Si<sub>5</sub>C (P-6m2), [1-100] axis strained uniaxially by -3% | PET-OMAD-S (machine-learned potential) | strain energy: 6.538 meV per atom | uniaxial tensile stress (negative in compression): -4.276 GPa
Cu, [001]–[110] shear strain: +5.4% | HSE (remark: doubtful) | strain energy: 4.706 meV per atom
scheelite-type YVO<sub>4</sub>, [001] axis strained uniaxially by +2% | PET-OMat-S (machine-learned potential) | strain energy: 2.017 meV per atom | uniaxial tensile stress (negative in compression): 2.639 GPa
Li<sub>7</sub>TaO<sub>6</sub> (R3), [0001] axis strained uniaxially by -1.2% | PET-MAD-S 1.6+D3(BJ) (machine-learned potential) | strain energy: 0.677 meV per atom | uniaxial tensile stress (negative in compression): -1.982 GPa
In<sub>3</sub>Al<sub>4</sub>P<sub>7</sub> (R3m), [1-100] axis strained uniaxially by +1.2% | PET-OMAD-S (machine-learned potential) | strain energy: 1.016 meV per atom | uniaxial tensile stress (negative in compression): 1.189 GPa
CaO3 (Aea2), +0.5% biaxial strain in the (001) plane | r²SCAN | strain energy: 0.244 meV per atom | avg. in-plane stress (+ = tension): 0.657 GPa
Mg4Zn3O7 (I4/mmm), -4.5% biaxial strain in the (001) plane | rigid-ion Morse (force field) | strain energy: 49.31 meV per atom | avg. in-plane stress (+ = tension): -21.17 GPa
ZrTi2Ni3Si3 (P3m1), +1.5% biaxial strain in the (0001) plane | r²SCAN | strain energy: 6.716 meV per atom | avg. in-plane stress (+ = tension): 4.726 GPa
Pb<sub>2</sub>SnSTe<sub>2</sub> (P3m1), (0001) plane strained biaxially by +1.6% | PET-OMat-S (machine-learned potential) | strain energy: 2.384 meV per atom | avg. in-plane stress (+ = tension): 0.741 GPa
CdIn<sub>2</sub>GeSbAs<sub>3</sub> (Cm), [010] axis strained uniaxially by +0.75% | r²SCAN | strain energy: 0.350 meV per atom | uniaxial tensile stress (negative in compression): 0.521 GPa
rock-salt SrO, under biaxial strain of +2.4% in the (110) plane, other dimensions fixed | r²SCAN | strain energy: 12.68 meV per atom | avg. in-plane stress (+ = tension): 4.865 GPa
Ba2CuAu (P63/mmc), -1.5% uniaxial strain along [1-100] | CHGNet 0.3.0 (machine-learned potential) | strain energy: 0.536 meV per atom | uniaxial tensile stress (negative in compression): -0.301 GPa